{"formula": "amorphous InGaZnO4 of low density (5.24 g/cm³)", "case": "O atom (bonded to 1 In, 1 Ga and 1 Zn; 3.40 Å from the defect) at an O vacancy (charge 0; the missing O was bonded to 2 In and 1 Zn; nearest metals In at 1.8 Å, Zn at 2.1 Å, In at 2.5 Å, Ga at 3.1 Å and Ga at 3.6 Å)", "xc": "LAK on r2SCAN geometries", "remark": "such values missed their lab check; a learned potential made the glass", "¹⁷O quadrupole coupling constant (C_Q) [MHz]": -3.69}